At the PBEsol on r²SCAN+rVV10 geometries level, an isolated slab with 6 metal-atom layers built from bulk P42/nmc Hf0.5Zr0.5O2 in the (101) orientation (indexed on a 3.6 × 3.6 × 5.2 Å cell, Hf and Zr in alternate planes, bare, doped with 1 Ta for Hf and 1 N for O per 45 Å² cell, dopants in the second cation layer) (remark: the same calculation in r2SCAN+rVV10 missed its lab check; the doped film is only metastable; the doped film is only metastable with the dopants in the middle) shows a segregation energy from the film center, negative if favorable of -0.290 eV per Ta.